DFT results

Compound; Space group; Method; Result
BaCoRhAs2; I-4m2; r2SCAN; "average Bader volume per Ba atom 26.3 Å3; average Bader volume per Co atom 13.3 Å3; average Bader volume per Rh atom 18.9 Å3; average Bader volume per As atom 23.1 Å3"
trigonal Sn6RhBa2; No. 164; r2SCAN; "average Bader volume per Ba atom 27.4 Å3; average Bader volume per Rh atom 22.7 Å3; average Bader volume per Sn atom 29.7 Å3"
rhombohedral Co3Ti; No. 166; r2SCAN; "average Bader volume per Ti atom 9.0 Å3; average Bader volume per Co atom 12.5 Å3"
orthorhombic KClO3 (potassium chlorate); No. 62; r2SCAN; "average Bader volume per K atom 19.8 Å3; average Bader volume per Cl atom 12.3 Å3; average Bader volume per O atom 17.3 Å3"
rhombohedral AuPt2RhMg4; No. 166; r2SCAN; "average Bader volume per Mg atom 5.2 Å3; average Bader volume per Rh atom 23.6 Å3; average Bader volume per Pt atom 27.6 Å3; average Bader volume per Au atom 25.8 Å3"
Ho5Au2Bi; I4/mcm; r2SCAN; "average Bader volume per Ho atom 20.0 Å3; average Bader volume per Au atom 33.5 Å3; average Bader volume per Bi atom 42.4 Å3"
tetragonal GaCrSc2C; No. 123; r2SCAN; "average Bader volume per Sc atom 11.0 Å3; average Bader volume per Cr atom 14.8 Å3; average Bader volume per Ga atom 28.6 Å3; average Bader volume per C atom 14.6 Å3"
orthorhombic ZrW2O8 (zirconium tungstate); No. 31; r2SCAN; "average Bader volume per Zr atom 10.2 Å3; average Bader volume per W atom 11.3 Å3; average Bader volume per O atom 18.0 Å3"
monoclinic Cd2CuRb3Cl9; No. 12; r2SCAN+U+rVV10; "average Bader volume per Rb atom 28.0 Å3; average Bader volume per Cu atom 10.6 Å3; average Bader volume per Cd atom 15.3 Å3; average Bader volume per Cl atom 29.7 Å3"
orthorhombic PdLaCaSi3; No. 69; r2SCAN; "average Bader volume per Ca atom 14.1 Å3; average Bader volume per La atom 22.1 Å3; average Bader volume per Pd atom 25.5 Å3; average Bader volume per Si atom 22.4 Å3"
tetragonal Au3RhMg4; No. 123; r2SCAN; "average Bader volume per Mg atom 5.5 Å3; average Bader volume per Rh atom 26.1 Å3; average Bader volume per Au atom 28.6 Å3"
Hf4C2As; Cmcm; r2SCAN; "average Bader volume per Hf atom 13.8 Å3; average Bader volume per C atom 14.7 Å3; average Bader volume per As atom 24.0 Å3"
orthorhombic Al3Ir2Ti; No. 26; r2SCAN; "average Bader volume per Ti atom 9.8 Å3; average Bader volume per Ir atom 31.0 Å3; average Bader volume per Al atom 6.2 Å3"
monoclinic In2ScY6; No. 12; r2SCAN; "average Bader volume per Y atom 27.5 Å3; average Bader volume per Sc atom 19.7 Å3; average Bader volume per In atom 40.0 Å3"
LaMgCo2Ge2; P4mm; r2SCAN; "average Bader volume per La atom 23.6 Å3; average Bader volume per Mg atom 8.5 Å3; average Bader volume per Co atom 14.6 Å3; average Bader volume per Ge atom 25.0 Å3"
orthorhombic Fe2La2S5; No. 36; r2SCAN; "average Bader volume per La atom 20.2 Å3; average Bader volume per Fe atom 11.2 Å3; average Bader volume per S atom 24.7 Å3"